Simulation summary

formula	symmetry	case	theory	remark	result
threefold-coordinated Si atom (Si_3≡Si•) near the interface of Al-doped HfO2/SiO2 on Si(001)	-	0.7 Å above the lower Si(001)/SiO2 interface, in the Si, interface 4	HSE06	one site in one model	total spin magnetisation in charge state +1 0.00 Bohr magnetons; nearest-neighbour distance of the Si atom (Si–Si), q = +1 2.282 Å; Q(Si) from IAO analysis, charge state +1 0.23 e
gaseous YCl2(SH)	-	name: dichloro(sulfanyl)yttrium	ωB97X-D3(BJ)	-	zero-point energy correction 0.292 eV; harmonic frequency of the softest vibrational mode 45 cm⁻¹; highest harmonic frequency 2719 cm⁻¹
bare C54-TiSi2(001)	-	reaction Ru(EtCp)(NC4H4) → C11H12NRu* + H* (by C-H scission; Ru(EtCp)(NC4H4) = (ethylcyclopentadienyl)(pyrrolyl)ruthenium), 1.57 nm² cell, gas at 10 Pa	transition-state theory on rev-vdW-DF2//r2SCAN+rVV10	this method missed its lab check on sticking probabilities; its electronic state is in doubt; other bonds change too; the slab has a lower form	log10 of the reverse rate constant in s⁻¹ at 250 °C 10.1
ordered Hf0.5Zr0.5O2	Pc	hydrogen in an interstitial position neighboring interstitial oxygen, polar orthorhombic phase, alternating Hf and Zr (001) layers, charge state -3, C1 symmetry	PBEsol at r2SCAN's lattice	-	shortest H–Zr bond length at the defect (96-site supercell, single k-point) 1.927 Å; average O–Zr bond length (2 bonds of the defect O, 96-site supercell, single k-point) 2.068 Å
gaseous CrO2	-	name: chromium dioxide	ωB97M-V//ωB97X-D3(BJ)	not checked against measurements	vertical electron affinity (VEA) 2.34 eV; EA_adiab 2.50 eV; VDE (anion) 2.63 eV
gas-phase reaction PH2(tBu) + H2O → PH2(OH) + isobutane	-	-	r2SCAN-D4//PBE0-D3(BJ)	not checked against measurements; the barrier from the reactants' complex may be much higher	one-step enthalpic barrier at 298 K, measured from the isolated reactants 274.5 kJ mol⁻¹
amorphous InGaZnO4	-	Zn atom (neighbours O at 1.97, 1.99, 2.02, 2.23 and 2.33 Å; nearest metal Zn at 2.78 Å; 3.89 Å from the defect) at interstitial H (charge +1; as a hydroxyl; nearest metals Ga at 2.3 Å, Ga at 2.4 Å, Zn at 2.6 Å, Zn at 2.6 Å and Ga at 2.9 Å)	HSE06 ΔSCF on r2SCAN geometries	not checked against measurements; a learned potential made the glass; without the cell's charged background, about 0.2 eV higher per unit of positive charge	Zn 2p core-level shift (CLS) from the mean Zn binding energy in the pristine film -0.01 eV
Ta	Im-3m	oxygen in an interstitial position	RPBE	not checked against measurements	ΔE_f relative to the most stable O site 0.00 eV
1/2[1 -1 1] APB on the (3 1 0) plane of CsCl-type IrAl	-	-	LAK + Landauer transport	the same calculation in r2SCAN missed its lab check on pure metals' clean boundaries	RA product 4.16 fΩ m²; average electron reflection coefficient 54.2 %; Landauer G/A 0.1305 ×10¹⁵ S/m²
unimolecular gas-phase decomposition of SbCl3(NH3) to SbCl3 + NH3	-	-	PBE0-D3(BJ)//ωB97X-D3(BJ)	not checked against measurements	energy required to break the bond at T = 0 K 0.44 eV
amorphous In-Ga-Zn oxide (In:Ga:Zn = 3:1:2)	-	In atom (bonded to 6 O; 3.31 Å from the defect) at interstitial H (charge -1; as H on metal; nearest metals Zn at 1.6 Å, In at 2.1 Å, Zn at 2.6 Å, Zn at 2.7 Å and Zn at 3.1 Å)	HSE06 on r2SCAN geometries	such values missed their lab check, which had only other elements; a learned potential made the glass; usually not the lowest form at this charge	indium-115 quadrupolar coupling C_Q -236 MHz
gaseous H3PO3⁺	-	doublet, cation of: phosphonic acid	ωB97X-D3(BJ)	-	zero-point energy correction 1.160 eV; harmonic frequency of the softest vibrational mode 216 cm⁻¹; highest harmonic frequency 3776 cm⁻¹